HfPd2O6 (space group P-31m) by DD-RSH-CAM -> theoretical band gap 3.30 eV
Hg6SSe5 (space group P1), Br substituting for Se (site 5 of 5), 1 in 10 by DFT (r2SCAN) -> energy of substitution -0.19 eV
trigonal In4N3P (space group P3m1, no. 156), neutral missing N atom (site 3 of 3), 32-atom simulation cell by DFT (r2SCAN) -> DOS within ~0.4 eV of EF 0.137 states/eV per atom
VS (space group P-6m2), neutral V vacancy, 36-atom cell, S-rich by r²SCAN-L (remark: doubtful: it includes the strain energy of another functional's geometry) -> ΔEf -1.36 eV
Au4CuGa2 (space group Pbam), (110) surface, 10.9 Å film by r²SCAN+SOC -> WF 4.87 eV
Cd4Se2STe (space group Cm) by DFT (r2SCAN) -> V/N 29.5 Å3/atom
Cd4GaP7 (space group P1), close pair by optB86b-vdW (remark: doubtful: it includes the strain energy of another functional's geometry) -> pair interaction energy (negative = attractive) -0.064 eV
cubic CoK3N6O12 (space group Fm-3, no. 202), neutral missing N atom, 44-atom simulation cell by DFT (r2SCAN) -> net spin magnetisation per cell 1 Bohr magnetons, largest atomic spin magnetic moment 0.359 Bohr magnetons
monoclinic ordered Hf0.5Ti0.5Se2 (space group C2/m, no. 12), nanosheet, layer count 2 by DFT (LDA) -> WF 5.63 eV
orthorhombic dimolybdenum carbide (Mo2C) (space group Pnnm, no. 58), (010) facet, film 13.0 angstroms in thickness by hybrid DFT (HSE06) (remark: doubtful: it includes the strain energy of another functional's geometry) -> surface energy 3.25 J/m2
(001) orthorhombic W6Ta5Ti surface (space group Immm, no. 71), film 13.6 angstroms in thickness by EAM (force field) -> surface energy 2.28 J/m2
MgPSe3, Se-site S in a sheet, on 1 of 24 sublattice sites by DFT (PBEsol) -> ionisation energy 5.93 eV